crystal, space group, method, calculated band gap E_g [eV]
GaMg2LiSe4, #31, HSE06, 3.5